DFT results

Hf1 Se4 Te4 Zr3 (space group Cm, monoclinic), substitutional Sb on the Te site (site 4 of 4), 25% Sb doping | optB88-vdW | density of states within about 0.4 eV of the Fermi level 0.350 states/eV per atom
C8 Nb1 Ta4 V3 (space group Pmm2, orthorhombic), substitutional P on the C site (site 4 of 6), 1 out of 16 | DFT-HSE06 | density of states within about 0.4 eV of the Fermi level 0.246 states/eV per atom